Calculated properties

At the rev-vdW-DF2 level, an ordered monolayer of the carboxylic acid C11H5F17O2 (R-COOH → RCOO* + H*, R = 1H,1H,2H,2H-perfluorodecyl, H* on a surface anion) on bare GaN(10-10) (2.43 molecules per nm², 2 per cell) (remark: this kind of calculation missed its lab check) shows a film thickness from the topmost atom of the uncoated substrate to the topmost atom of the monolayer, ignoring hydrogen of 11.2 angstrom.
At the rev-vdW-DF2 level, an ordered monolayer of the silanetriol C11H27NO3Si (O-H* + R-Si(OH)3 → O-Si(OH)2R* + H2O, R = 11-aminoundecyl) on OH-saturated 4H-SiC(0001), each outermost Si carrying one OH (Γ = 4.88 molecules nm⁻², 2/cell) (remark: this kind of calculation missed its lab check; on the hexagonally stacked one of this polytype's two terraces; the silanes aren't cross-linked) shows a film thickness from the topmost atom of the uncoated substrate to the topmost atom of the monolayer, ignoring hydrogen of 15.7 angstrom.
According to rev-vdW-DF2, an ordered monolayer of the amine C6H7N (R-NH2 → RNH2*, R = phenyl) on adsorbate-free rutile-type TiO2(110) (Γ = 5.23 molecules nm⁻², 2/cell) (remark: this kind of calculation missed its lab check; sensitive to the slab's thickness; not every molecule is bonded to the surface) has a film thickness from the topmost atom of the uncoated substrate to the topmost atom of the monolayer, ignoring hydrogen of 5.1 angstrom.
According to rev-vdW-DF2, an ordered monolayer of the carboxylic acid C12H24O2 (R-COOH → RCOO* + ½ H2, R = undecyl) on (110) face of bare tantalum (Γ = 5.21 molecules nm⁻², 2/cell) (remark: this kind of calculation missed its lab check; a carboxylate has bent over, and binds through its carbon too) has a film thickness from the topmost atom of the uncoated substrate to the topmost atom of the monolayer, ignoring hydrogen of 14.7 angstrom.